Computed values

With r²SCAN+rVV10, we obtain for the ligand transfer O* + SF4 → O-SF3* + F*, which hands F to a top Co atom (originally bonded to 5 O) on clean (100) surface of CoO (1.42 nm² supercell) (remark: not checked against measurements; a higher saddle may lie on the way; a surface atom is also pulled from its site) an intrinsic activation energy (relative to the adsorbed reactant) of 1.30 eV.
With transition-state theory on optB88-vdW//r²SCAN+rVV10, we obtain for tricarbonyl(cycloheptatriene)molybdenum adsorbed on a full inhibitor layer of trimethoxy(propyl)silane (bound by Si(nPr)(OMe)3 → SiC5H13O2* + CH2O* + ½ H2; 2.0 per nm²) on bare molybdenum(110) (surface cell area 1.54 nm²) (remark: not checked against measurements; it binds more strongly between the inhibitors; with estimated vibrations) an Arrhenius E_a for molecular desorption at 250 °C of 0.82 eV, a log10 of the first-order rate constant for molecular desorption in s⁻¹ at 150 °C of 8.1, a log10 of the first-order rate constant for molecular desorption in s⁻¹ at 250 °C of 10.0 and a log10 of the first-order rate constant for molecular desorption in s⁻¹ at 350 °C of 11.3.
With transition-state theory on HSE06-D3(BJ)//r²SCAN+rVV10, we obtain for tricarbonyl(trimethylenemethane)ruthenium adsorbed on a full inhibitor layer of acetylacetone (enol) (bound by Hacac + OH* → C5H7O2* + H2O; 2.8 per nm²) on Cu2O(100) with 5.6 bridging OH per nm² (a model of copper's native oxide) (1.43 nm² cell, gas at 10 Pa) (remark: not checked against measurements; with estimated vibrations) a log10 θ_eq of the intact molecule at 250 °C, neglecting reactions of -10.2.
Calculations on bis(diethylamino)silane adsorbed on methylated amorphous SiO2 with 2.8 Si-CH3/nm² and 1.4 OH/nm² (model of SiOCH) (surface cell area 1.45 nm²) with transition-state theory on optB88-vdW//r²SCAN+rVV10 (remark: not checked against measurements; one patch of a glass that a learned potential made; the slab may have a lower form) yield an Arrhenius E_a for molecular desorption at 250 °C of 1.19 eV, a log10 of the first-order rate constant for molecular desorption in s⁻¹ at 150 °C of 5.3, a log10 of the first-order rate constant for molecular desorption in s⁻¹ at 250 °C of 8.0, a log10 of the first-order rate constant for molecular desorption in s⁻¹ at 350 °C of 9.9 and a log10 of the first-order rate constant for molecular desorption in s⁻¹ at 450 °C of 11.2.
Calculations on gold in an interstitial position in beta-N4Si3 [P63/m] (M_tot = 1 μ_B at q = 0, M_tot = 0 μ_B at q = -1) with DD-r²SCAN (remark: such values missed their lab check) yield a reorganization energy in charge state 0, from the optimized geometry of charge state -1 of 0.87 eV, a Huang–Rhys factor on the q = 0 potential energy surface, starting from the q = -1 structure of 13, an effective vibrational energy ħΩ of the charge 0 state along the 0/-1 configuration coordinate of 59 meV, a reorganization energy in charge state -1, from the optimized geometry of charge state 0 of 0.89 eV, a Huang–Rhys factor on the q = -1 potential energy surface, starting from the q = 0 structure of 13 and an effective vibrational energy ħΩ of the charge -1 state along the 0/-1 configuration coordinate of 60 meV.
Calculations on gaseous BBr2I (name: dibromoiodoborane) with ωB97X-D3(BJ) yield a distance between the central B atom and a coordinating Br atom of 1.891 angstrom, a distance between B and I of 2.100 angstrom, a θ(Br–B–Br) of 120 degrees and a Br–B–I interatomic angle of 120 degrees.
With PBE0-D3(BJ), we obtain for the gas-phase reaction TaCl(OH)4 → TaCl(OH)3 + OH an interatomic distance from tantalum to the oxygen atom of the leaving ligand in the reactant of 1.898 angstrom, a cumulative Wiberg-Mayer bond order of the leaving ligand to the remaining fragment of 1.00, a relaxed force constant of the cleaved bond, before cleavage of 371 N/m, an atoms-in-molecules (AIM) charge on the leaving ligand in the reactant of -0.59 e and a ΔE_elec for dissociation into unrelaxed fragments of 540 kJ/mol.
Calculations on an O atom (bonded to 2 Ga and 1 Zn; 2.98 Å from the defect) at an O vacancy (charge 0; the missing O was bonded to 2 In and 1 Ga; nearest metals Ga at 1.4 Å, In at 1.7 Å, In at 2.3 Å, Ga at 3.3 Å and Zn at 3.8 Å) in InGaZnO4 (amorphous, low density, 4.75 g/cm³) with DFT-r2SCAN (remark: not checked against measurements; a learned potential made the glass; with the core hole its sign may differ) yield an initial-state oxygen 1s core-electron binding energy minus its mean value in the film without defects of 0.12 eV and an O 1s BE shift (initial state only, same atom, defective minus pristine) of -0.10 eV.
Calculations on the reaction OH* + BuPO3H2 → O2P(OH)Bu* + H2O (BuPO3H2 = butylphosphonic acid) on amorphous Al2O3 with 7.2 OH per nm² (1.11 nm² cell) with HSE06-D3(BJ)//r²SCAN+rVV10 (remark: not checked against measurements; one patch of a glass that a learned potential made; the path is probably at a poor site; the slab has a lower form) yield a reaction energy between isolated reactants and isolated products, surface annealed of -1.30 eV.
Calculations on gaseous SnH2(CF3) (name: dihydrido(trifluoromethyl)tin) with ωB97X-D3(BJ) yield a net Hirshfeld charge on the Sn atom of 0.34 e, a per-atom H Hirshfeld charge of -0.07 e, a Hirshfeld charge q(CF₃) of -0.20 e, a net Hirshfeld spin population at the Sn site of 0.79, an unpaired spin population on each hydrogen from Hirshfeld analysis of 0.06 and a Hirshfeld spin population on the CF3 ligand of 0.09.
Calculations on the reaction Ti(N(CH3)2)(Cp)* → Ti(Cp)* + N(CH3)2* on Si-terminated C49-TiSi2(021) (axes a < c < b) with r²SCAN+rVV10//rev-vdW-DF2 (remark: the same calculation in rev-vdW-DF2 missed its lab check; no saddle was found on the path) yield a proposed-path barrier height above the adsorbed initial state of 0.10 eV.
With ωB97X-D3(BJ), we obtain for the vapor-phase oxidative addition reaction between Ir(acac)(CO)2 and CH3CH2I yielding Ir(C2H5)(acac)I(CO)2 (acac: acetylacetonate) (remark: the path may end in a higher isomer of the product) a C···I distance for the cleaved bond in the product of 4.82 angstrom, a C–I Mayer bond order in the product (broken bond) of 0.16, a new Ir–C bond length in the product of 2.10 angstrom, a product Mayer bond order for the newly created Ir–C bond of 0.82, a new Ir–I bond length in the product of 2.73 angstrom and a product Mayer bond order for the newly created Ir–I bond of 0.65.
With rev-vdW-DF2//PBE0-D3(BJ), we obtain for the gas-phase reaction Mo(C6H6)(CO)3 → Mo(C6H6)(CO)2 + CO (remark: the same calculation in ωB97M-V missed its lab check) an enthalpy change for the reaction at 298 K of 235.2 kJ/mol.
With r²SCAN+rVV10, we obtain for Ba on W's site in 2H-WSe2 [P63/mmc] a barium Bader net charge at a total defect charge of +1 of 1.15 e and a barium Bader net charge at a total defect charge of -1 of 1.10 e.
With r²SCAN+rVV10, we obtain for single Pd atom on freestanding h-BN monolayer with a 21.8° tilt grain boundary of pentagon-heptagon (5-7) pairs containing N-N bonds (adsorbed from above, 96-atom sheet supercell) (remark: the cell has a second, opposite boundary) a highest occupied molecular orbital (HOMO) energy with respect to the vacuum on the atom's side of the sheet of -4.73 eV and a LUMO energy referenced to vacuum at the atom-bearing face of -2.57 eV.
With r²SCAN+rVV10, we obtain for the band of the umbrella of CH3 bonded to N (mixed with the antisymmetric deformation of CH3 bonded to N; 2 modes per cell) at the reacting site after the step SiMe3(NMe2) → SiMe3* + NMe2* on pristine m-HfO2(-111) surface (1.3 nm² surface cell) (remark: the product may have lower forms) a participation of the named motion in the band of 59 %.
Calculations on the reaction Ru(acac)2(CO)2(g) + 3/2 SiH3Cl(g) → RuSi(s) + 4/5 CH2CCCCH2(g) + 1/2 SiHCl3(g) + 2 CH3CHO(g) + 4 CO(g) + 17/5 H2(g) (acac: acetylacetonate) with ωB97M(2) with measured sublimation enthalpies and rev-vdW-DF2's formation energy of the solid (remark: the same calculation in ωB97M-V missed its lab check) yield a ΔH_rxn(298 K) of 6.08 eV.
Calculations on an O atom (bonded to 1 Si at 1.62 Å and 1 Zr at 2.06 Å with an angle of 120°; 2.5 Å from the defect's centre; 0.5 Å into the amorphous SiO2 from the interface) at an O vacancy (charge 0; 1.8 Å into the orthorhombic Hf0.5Zr0.5O2 from the interface) in a stack of orthorhombic Hf0.5Zr0.5O2(100)/amorphous SiO2 stack with HSE06 ΔSCF (remark: atoms' shifts narrowly missed their lab check; one small model of the interface; the alloy is an ordered stand-in) yield an O 1s core-level shift (CLS) referenced to the same atom in the defect-free cell of -0.14 eV.
With HSE06 ΔSCF, we obtain for a Si atom (bonded to 1 H at 1.53 Å, 1 O at 1.72 Å and 3 Si at 2.33 to 2.50 Å; bonded to the added H; 0.4 Å into the Si from the interface) at interstitial H (charge -1; 0.5 Å into the amorphous SiO2 from the interface) in a stack of SiO2 on Si(111) (remark: atoms' shifts narrowly missed their lab check; one small model of the interface; the frozen core made Si's shifts 12% too large in test molecules) a ΔBE(Si 2p) vs. the interior mean of defect-free Si of 0.02 eV.
Calculations on AlO adsorbed on W(110) with rev-vdW-DF2 yield a total net Bader charge summed over the adsorbate atoms of -0.44 e, an adsorption-induced work function change at a coverage of one adsorbate per 1.14 nm² of -0.25 eV and a top harmonic vibrational frequency of the adsorbed species of 455 cm⁻¹.
Calculations on gaseous SiMe2(nBu)⁺ (singlet, cation of: butyldimethylsilicon) with ωB97X-D3(BJ) yield a shortest centre–ligand Si–C bond distance of 1.833 angstrom, a longest center-to-ligand Si–C distance of 1.839 angstrom, a θ_min(C–Si–C) of 117 degrees and a largest C–Si–C bond angle of 120 degrees.
Calculations on an In atom (neighbours O at 2.10, 2.11, 2.13, 2.26, 2.31 and 2.34 Å; nearest metal Ga at 3.09 Å; 4.88 Å from the defect) at an O vacancy (charge +1; the missing O was bonded to 3 Ga; nearest metals Ga at 1.9 Å, Ga at 2.0 Å, Ga at 2.5 Å, In at 3.2 Å and Ga at 3.3 Å) in amorphous In-Ga oxide (In:Ga = 1:2) with LAK on r²SCAN geometries (remark: not checked against measurements; a learned potential made the glass; it may ionize in a larger cell; the isotropic part lacks core polarization; this form is never the stable one in HSE06) yield a ¹¹⁵In Fermi contact hyperfine coupling of 84.0 MHz, a ¹¹⁵In A-tensor principal value (smallest by absolute value) of 83.0 MHz, a ¹¹⁵In hyperfine interaction along the principal axis of second-strongest coupling of 83.0 MHz and a largest-magnitude principal value of the ¹¹⁵In hyperfine tensor of 87.0 MHz.
Calculations on a substitutional cerium dopant in diamond (C) (net charge +2 e) with r²SCAN + T-matrix (remark: not checked against measurements) yield a phonon-scattering resonance frequency f_res of 5.1 THz.
Calculations on Cu on Si's site in Si2N2O [Cmc21] (charge +1, spin 2, about C1 symmetry, nucleus: N with 2 Si at 1.76 Å and 1 Cu at 1.85 Å, 1.85 Å from the atom with the most spin) with DFT-HSE06 yield a nitrogen-14 hyperfine interaction tensor eigenvalue closest to zero of 2.77 MHz, an intermediate-magnitude principal value of the ¹⁴N hyperfine tensor of 8.82 MHz, a ¹⁴N hyperfine A-tensor eigenvalue with the largest absolute value of 28.3 MHz and a core spin-polarisation contribution to the ¹⁴N Fermi contact term of -10.1 MHz.